First-principles data

Within Boltzmann equation in r2SCAN, Cu2AgSnP7 [P21] is found to have a fractional contribution of intermode tunnelling to κph at T = 300 K from the phonon Boltzmann equation in r2SCAN of 7.17 %, a κL,max/κL,min at 300 K (r2SCAN, BTE) of 1.40, a smallest principal value of the lattice thermal conductivity tensor at 300 K from the Boltzmann transport equation with r²SCAN of 1.58 W/mK, an average phonon broadening relative to mode frequency at 300 K from the BTE with the r2SCAN functional of 1.68 % and a Tr(κL)/3 at 300 K from DFT (r2SCAN) and the Boltzmann transport equation of 1.83 W/mK.
the Si₁₁As₇ (101) surface [P2/m, monoclinic] was studied in r2SCAN, where its WF equals 5.00 eV.